{"compound": "Cr1 Ir2 Pt1", "space_group": "P4/mmm", "method": "r²SCAN", "formation enthalpy [eV atom⁻¹]": -0.2}
{"compound": "Si3 Sr1 Y1", "space_group": "Cmcm", "method": "r²SCAN", "formation enthalpy [eV atom⁻¹]": -0.6}
{"compound": "Ce1 Co5 P3", "space_group": "Pnma", "method": "r²SCAN", "formation enthalpy [eV atom⁻¹]": -0.7}
{"compound": "C₁₂H₈B₂I₂", "space_group": "C2/m", "method": "r2SCAN+rVV10", "formation enthalpy [eV atom⁻¹]": 0.0}
{"compound": "Fe5 V3", "space_group": "Im3̄m", "method": "r²SCAN", "formation enthalpy [eV atom⁻¹]": -0.1}
{"compound": "Au6 Cr1 In1", "space_group": "P4/mmm", "method": "r²SCAN", "formation enthalpy [eV atom⁻¹]": -0.1}
{"compound": "Co2 Ge1 N1 Sr1", "space_group": "Cmcm", "method": "r²SCAN", "formation enthalpy [eV atom⁻¹]": -0.4}
{"compound": "Au4 Ca1 Sn1", "space_group": "F4̄3m", "method": "r²SCAN", "formation enthalpy [eV atom⁻¹]": -0.4}
{"compound": "Cl6 Cs3 Na1 Rb2", "space_group": "C2/m", "method": "r2SCAN+rVV10", "formation enthalpy [eV atom⁻¹]": -2.2}
{"compound": "Y5RuCu4", "space_group": "P4/mmm", "method": "r²SCAN", "formation enthalpy [eV atom⁻¹]": -0.3}
{"compound": "C₃₆H₂₆N₈", "space_group": "P1̄", "method": "r2SCAN+rVV10", "formation enthalpy [eV atom⁻¹]": 0.0}
{"compound": "CsScInCl6", "space_group": "P312", "method": "r2SCAN+rVV10", "formation enthalpy [eV atom⁻¹]": -2.0}
{"compound": "Ti4 Zr3", "space_group": "P6₃/m", "method": "r²SCAN", "formation enthalpy [eV atom⁻¹]": 0.1}
{"compound": "C₁₇H₁₉IN₂O", "space_group": "P1̄", "method": "r2SCAN+rVV10", "formation enthalpy [eV atom⁻¹]": -0.1}
{"compound": "K2MnCr2S6", "space_group": "C2/m", "method": "r²SCAN", "formation enthalpy [eV atom⁻¹]": -1.2}
{"compound": "Co2 Ge2 Th1", "space_group": "I4/mmm", "method": "r²SCAN", "formation enthalpy [eV atom⁻¹]": -0.6}